First-principles data

Within HSE06, LuBiC3N6 (R3) (-1% biaxial strain in the (0001) plane) is found to have an electron effective mass of 1.09 m0.